Computed values

Calculations on Li2TeF6 in P-31m with DFT (LDA) (remark: doubtful) yield an electron effective mass m* of 1.38 mₑ.
Calculations on the orthorhombic AgAuCu<sub>2</sub> (110) surface in Pmmm, No. 47 (4.4-Å-thick slab) with DFT-PBEsol yield a density of states within about 0.2 eV of the Fermi energy of 0.290 states/eV per atom.
With DFT (LDA), we obtain for a (110) film of Sc4Ru3Si (about 9 Å thick (on the ordered crystal's own axes)) an E<sub>vac</sub> − E<sub>F</sub> of 4.3 eV.
Calculations on P-site As in pyrite platinum diphosphide (1 out of 32) with DFT-r2SCAN yield a ΔE<sub>sub</sub> of 0.5 eV.
Calculations on the cubic Ni<sub>2</sub>SnU (110) surface (4.5-Å-thick slab) with DFT-PBEsol yield a surface energy per unit area of 1.5 J m-2.
With HLE17, we obtain for ZrPd2Cu in Pmmn a density of states within about 0.2 eV of the Fermi energy of 0.453 states/eV per atom.
Calculations on monoclinic Cl<sub>4</sub>OsSc<sub>4</sub> in C2/c, No. 15 with OFR2 yield a calculated band gap E<sub>g</sub> of 0.8 eV.
With HISS, we obtain for a neutral Au-on-Nb antisite (next to 14 Nb) in tetragonal Au<sub>2</sub>Nb<sub>5</sub> in I4/mmm, No. 139 (cell size N<sub>atoms</sub> = 35) a density of states within about 0.4 eV of the Fermi energy of 0.596 states/eV per atom.
Calculations on the (110) surface of BaCaZn in P4/mmm (10.9 Å film) with DFT-PBEsol yield a calculated band gap E<sub>g</sub> of 0.0 eV.
Calculations on a neutral P-on-Al antisite (site 5 of 6) in GaAl6PAs6 in R3m (42-atom cell) with DFT-HSE06 yield a calculated largest energy gap near the Fermi level of 0.841 eV and a calculated electronic gap between occupied and empty levels of 0.528 eV.
With mBEEF, we obtain for the rhombohedral LaSSeY (11-20) surface in R3m, No. 160 (8.0-Å-thick slab) (remark: doubtful: it includes the strain energy of another functional's geometry) a surface energy per unit area of 0.9 J m-2.
Calculations on monoclinic indium vanadate in C2/m, No. 12 with r2SCAN+rVV10 yield a formation energy per atom of -2.3 eV atom⁻¹.
Calculations on a neutral Te-on-Sn antisite in rhombohedral GeSeSnTe in R3m, No. 160 (cell size N<sub>atoms</sub> = 28) with mBJ yield a calculated electronic gap between occupied and empty levels of 0.000 eV.
Calculations on Sn-site In in monoclinic Ge<sub>5</sub>Sn in Cm, No. 8 (1 out of 6) with DFT (LDA) yield a calculated largest energy gap near the Fermi level of 0.244 eV and a calculated electronic gap between occupied and empty levels of 0.000 eV.
With rVV10, we obtain for Zr2SeTe3 in Pm a calculated band gap E<sub>g</sub> of 0.0 eV.
With PBE0@PBE, we obtain for a neutral Zn-on-Cd antisite in cubic Cd<sub>3</sub>Se<sub>4</sub>Zn in P-43m, No. 215 (cell size N<sub>atoms</sub> = 32) a calculated largest energy gap near the Fermi level of 2.186 eV and a calculated electronic gap between occupied and empty levels of 2.186 eV.
Calculations on trigonal Co<sub>3</sub>Ir<sub>5</sub>Ru<sub>4</sub> in P3m1, No. 156 with PBEsol+DMFT yield a largest long-lived d-shell local moment in the paramagnetic state of 0.645 μ_B and a maximum instantaneous local moment of a d shell of 1.628 μ_B.
Calculations on D019 Co<sub>3</sub>W with HISS yield a density of states within about 0.4 eV of the Fermi energy of 0.463 states/eV per atom, a DOS spin polarization near E<sub>F</sub> of 6.21 % and a maximum local spin moment of 1.552 μ_B.
With DFT-PBEsol, we obtain for the (010) surface of Sr2CaP4 in Fdd2 (12.8 Å film) a surface energy per unit area of 0.6 J m-2.
With SCAN+rVV10, we obtain for trigonal At<sub>3</sub>CsK<sub>2</sub> in P-3m1, No. 164 (remark: doubtful: it includes the strain energy of another functional's geometry) a formation energy per atom of -1.7 eV atom⁻¹.
With ωB97X, we obtain for Sc-site Hf in tetragonal Cl<sub>5</sub>Cs<sub>2</sub>Sc in P4/mmm, No. 123 (1 out of 4) (remark: doubtful) a calculated largest energy gap near the Fermi level of 5.224 eV.
Calculations on rhombohedral CaO<sub>8</sub>P<sub>2</sub>Sr<sub>2</sub> in R-3m, No. 166 with DFT (LDA) (remark: doubtful: it includes the strain energy of another functional's geometry) yield a formation energy per atom of -3.2 eV atom⁻¹.
With DFT-HSE06, we obtain for the rhombohedral AuBi<sub>2</sub>Sb (10-10) surface in R-3m, No. 166 (3.7-Å-thick slab) a calculated band gap E<sub>g</sub> of 0.0 eV.
With rev-vdW-DF2, we obtain for trigonal Mo<sub>3</sub>Se<sub>12</sub>SnZr<sub>2</sub> in P312, No. 149 a formation energy per atom of -0.6 eV atom⁻¹.
With DFT-r2SCAN, we obtain for orthorhombic Ag<sub>6</sub>Hf<sub>3</sub>Ti<sub>2</sub>Zr in Cmm2, No. 35 a K<sub>0</sub> of 124 GPa.
With vdW-DF3-opt2, we obtain for Zr2AgAl2 in P4/mbm a calculated band gap E<sub>g</sub> of 0.0 eV.
With MS0, we obtain for Rb2LiCdF6 in Fm-3m a density of states within about 0.4 eV of the Fermi energy of 0.511 states/eV per atom.
Calculations on B1 zinc(II) oxide with M06-SX yield a calculated band gap E<sub>g</sub> of 3.0 eV. Experiment gives ZnO (phase not stated) a band gap of 3.37 eV (intrinsic ZnO).
Calculations on a neutral In-on-Y antisite (next to 6 In, 3 Pd and 5 Rh) in Y2Rh3PdIn2 in P3m1 (32-atom cell) with DFT-r2SCAN yield a density of states within about 0.4 eV of the Fermi energy of 0.561 states/eV per atom.
Calculations on the (0001) surface of Au2AgZn4 in R-3m (6.9 Å film) with DFT-r2SCAN yield a surface energy per unit area of 1.0 J m-2.
Calculations on the hexagonal Ga<sub>4</sub>Ge<sub>2</sub>In<sub>3</sub> (10-10) surface in P-62m, No. 189 (18.8-Å-thick slab) with DFT-PBEsol yield a surface energy per unit area of 0.6 J m-2.
Calculations on a neutral V vacancy in Ta3VN4 in P-6m2 (32-atom cell) with r2SCAN+rVV10 (remark: doubtful: the moment doesn't fit the electron count, so bands are partly filled on this k-mesh) yield a total spin magnetic moment of the cell of 1.306 μ_B and a maximum local spin moment of 0.614 μ_B.